Computed values

Task: estimate the HSE06 result for CdP2O6 in P2_12_12_1, #19.
Answer: calculated electronic band gap 5.79 eV